At the PBE+D3(BJ) level, orthorhombic BiSbO2Br2 [Imma] shows a mean atomic volume of 20.4 Å^3/atom. At the PBEsol level, orthorhombic Hf3Co2Ge3(001) [Cmcm] (13.2 Å thin film) shows an avg. NN distance r_NN of 2.487 Å, a vertical distance between the film's topmost and bottommost nuclei of 12.00 Å and a minimum atomic pair distance r_min of 2.310 Å. At the PET-OMAD-S (machine-learned potential) level, orthorhombic VWN2 [Imm2] (remark: without LO-TO splitting) shows a highest Γ-point phonon frequency of 633 1/cm. According to PBEsol, a neutral vacant germanium site in tetragonal HfZn2Ge [P4/mmm] (periodic cell with 32 atoms) has an average DOS within approximately ±0.4 eV of the Fermi level of 0.326 states/eV per atom. At the PBEsol level, Ga3AlP2As2 [R3m] shows a length of lattice vector a of 3.926 Å and a length of lattice vector c of 38.51 Å. At the HSE06@PBE level, tetragonal ordered Hf0.5Zr2.5N4 [I-4] shows a theoretical E_gap of 2.72 eV. At the HSE06 level, a sheet of WSeTe shows a theoretical maximum gap around the Fermi energy of 1.873 eV and a theoretical HOMO-LUMO energy gap ΔE_HL of 1.873 eV. At the PBE0 level, a neutral N vacancy (next to 3 Ga and 1 Sc) in ScGaAl2N4 [P3m1] (32-atom cell) (remark: doubtful) shows a total spin magnetic moment of the cell of 0.500 μ_B and a largest local spin magnetic moment μ_spin of 0.059 μ_B. At the PET-OMAD-S (machine-learned potential) level, a substitutional hafnium impurity at the yttrium site in trigonal YScInN3 [P3m1] (1/4 substitution) shows a substitution energy of -0.42 eV. At the PBE level, rhombohedral TiBiAlRuO6 [R3] shows an E_f of -1.89 eV per atom. At the PBEsol level, orthorhombic ordered Zr0.5Ti0.5Si2 [Amm2] shows a mean atomic volume of 15.2 Å^3/atom. According to SCAN, dhcp aluminum(0001) (4.7 Å thin film) has a vacuum work function of 4.15 eV. When Al (phase not stated) is measured, the work function is 4.2 eV (mean of literature values).